Simulation summary

Calculations on B substituting for C in rock-salt TaC (space group Fm-3m) (1 in 16) with optB88-vdW yield a N(E) within ~0.4 eV of E_F of 0.329 states/eV per atom.
With LAK, we obtain for Zr_Hf in Hf₂Ti₃N₅ (space group C2/m) (25% Zr) a N(E) within ~0.4 eV of E_F of 0.381 states/eV per atom.
With DFT-PBEsol, we obtain for W substituting for Nb in NbMoCN (space group P3m1) (1 in 9) a N(E) within ~0.4 eV of E_F of 0.305 states/eV per atom.
Calculations on TaWCo₄ (space group P6̄m2) with DFT (LDA) yield a N(E) within ~0.4 eV of E_F of 1.458 states/eV per atom.
With DFT-r2SCAN, we obtain for Cl substituting for N (next to 5 Hf and 1 Zr) in Hf4ZrN5 (space group I4/m) (20% Cl) a N(E) within ~0.4 eV of E_F of 0.307 states/eV per atom.
With DFT-PBEsol, we obtain for Ge₄ZrNbTi₂O₁₆ (space group I222) (remark: doubtful) a N(E) within ~0.4 eV of E_F of 0.204 states/eV per atom and a spin polarization ratio near the Fermi energy of 5.42 %.
With DFT-PBEsol, we obtain for V_N⁰ (next to 6 Hf) in HfZrN₂ (space group P3̄m1) (32-atom cell) a N(E) within ~0.4 eV of E_F of 0.304 states/eV per atom.
With DFT-PBE, we obtain for Gaᵢ⁰ in InGaNAs (space group R3m) (under -1% of biaxial strain in the (0001) plane (on the ordered crystal's own axes), 28-atom cell) a N(E) within ~0.4 eV of E_F of 0.107 states/eV per atom.
With optB88-vdW, we obtain for Nb_Mo in TaMoS₄ (space group P6̄m2) (1 in 4) (remark: doubtful) a N(E) within ~0.4 eV of E_F of 0.458 states/eV per atom.
With RPBE, we obtain for Ga_Si (site 2 of 2) in V₃MoCo₄Si₄ (space group P4̄3m) (12.5% Ga) (remark: doubtful) a N(E) within ~0.4 eV of E_F of 0.242 states/eV per atom.
With DFT-PBE, we obtain for Bi_Na⁰ in NaBiH₆ (space group R3̄) (under -1.5% of biaxial strain in the (0001) plane, 32-atom cell) a N(E) within ~0.4 eV of E_F of 0.115 states/eV per atom.
Calculations on Hᵢ⁰ in HfTiC₂ (space group R3̄m) (28-atom cell) with DFT-r2SCAN yield a N(E) within ~0.4 eV of E_F of 0.137 states/eV per atom.
Calculations on As_Si (next to 4 Co) in Co₂NiSi₆ (space group P3̄m1) (16.7% As) with DFT-PBE yield a N(E) within ~0.4 eV of E_F of 0.210 states/eV per atom.
Calculations on Al_Sn in ZrTi₂SnTe₈ (space group P2/m) (1 in 4) with DFT-PBE yield a N(E) within ~0.4 eV of E_F of 0.482 states/eV per atom.
Calculations on B_C in Si₇C (space group P1̄) (1 in 4) with r²SCAN+rVV10 yield a N(E) within ~0.4 eV of E_F of 0.097 states/eV per atom.
Calculations on EuAl₄ (space group I4/mmm) with DFT-PBE yield a N(E) within ~0.4 eV of E_F of 0.721 states/eV per atom, a spin polarization ratio near the Fermi energy of 52.34 % and a maximum local spin moment of 6.544 μB.